| crystal | symmetry | system | method | remark | result |
|---|---|---|---|---|---|
| orthorhombic W3GeSi5 | #42 | - | PET-OMat-S (machine-learned potential) | without LO-TO splitting | highest optical phonon frequency at Γ 415 cm⁻¹ |
| monoclinic Co2Cu(001) slab | #10 | 6.1 Å slab | MACE-MPA-0 (machine-learned potential) | - | surface energy 1.57 J/m2 |